DFT results

Q: What does DFT-PBEsol give for ordered Hf1.5Ti0.5Ge (Fmm2)?
A: The calculated electronic band gap is 0.00 eV.

Task: estimate the DFT (r2SCAN) result for B2Al4P5As (P3m1) (biaxially strained by -0.75% in the (0001) plane).
Answer: total energy per atom referenced to zero strain 1.282 meV atom⁻¹ and average in-plane stress (σxx + σyy)/2 (tensile > 0) -1.543 GPa

Q: What does DFT (LDA) give for MnPbCs2Br6 (P-3m1) (remark: doubtful: it includes the strain energy of another functional's geometry)?
A: The ΔEf is -1.39 eV per atom.

Task: estimate the SOGGA result for Ru2Rh (I4/mmm).
Answer: near-Fermi-level density of states (DOS, window half-width ≈ 0.2 eV) 0.948 states/eV per atom, mean carrier speed at the Fermi energy 5.422 10⁵ m/s, isotropically averaged Drude plasma energy 8.702 eV, ħω_p,ab 9.243 eV, ωp ∥ c 7.504 eV and bulk resistivity × MFP, directional mean 4.630 10⁻¹⁶ Ω m²

Q: What does r²SCAN+D3(BJ) give for ordered ZrS1.5Se0.5 (P3m1) (in the Mo2S3Se lattice)?
A: The calculated electronic band gap is 0.00 eV.

Q: What does TPSSh give for chalcostibite copper antimony disulfide (Pnma)?
A: The calculated Eg^dir is 1.513 eV.
Experimentally, CuSbS2 (Pnma) has a smallest direct gap of 1.6 eV (300 K, optical absorption).

Task: estimate the DFT-PBEsol result for ordered Mg0.25Cd0.25Zn0.5Se (P-42m) (remark: without LO-TO splitting).
Answer: highest-frequency Γ mode without LO–TO splitting 296 cm-1

Task: estimate the DFT-PBEsol result for TcLiF6 (Fm-3m).
Answer: volume per atom 14.6 A^3/atom

Task: estimate the DFT-PBEsol result for Rb4SSe (P4/mmm).
Answer: static dielectric constant κ 6.3

Task: estimate the revTPSS result for AlCo2FeC (P4/mmm) (remark: doubtful: it includes the strain energy of another functional's geometry).
Answer: ΔEf -0.20 eV per atom

Q: What does DFT-PBEsol give for Sr2SbCl (R-3m) (remark: without LO-TO splitting)?
A: The highest-frequency Γ mode without LO–TO splitting is 138 cm-1.

Q: What does hybrid DFT (HSE06) give for MAX-phase AlTi2N (biaxially strained by -0.5% in the (0001) plane)?
A: The calculated electronic band gap is 0.00 eV.
In the lab, unstrained AlTi2N (MAX phase, P63/mmc) shows a band gap of 0 eV (a metal, no gap).

Task: estimate the DFT-PBEsol result for MoZrTaP3 (R3).
Answer: lowest optical phonon frequency at Γ (imaginary shown as negative) 161.8 cm-1

Q: What does DFT-PBEsol give for ZnIrMg (I4mm) (remark: without LO-TO splitting)?
A: The highest-frequency Γ mode without LO–TO splitting is 313 cm-1.

Task: estimate the PBEsol on HSE06 bands+SOC result for MgO (Fm-3m).
Answer: μn (directional avg., T = 300 K) 320.2 cm² V⁻¹ s⁻¹, electron mobility along the stress direction at 300 K 320.2 cm² V⁻¹ s⁻¹ and average electron mobility perpendicular to the stress at 300 K 320.2 cm² V⁻¹ s⁻¹
In the lab, it shows an electron mobility of 10 cm²/(V s).

Q: What does DFT-PBEsol give for PdAu2Sn4 (R-3m)?
A: The ΔEf is -0.27 eV per atom.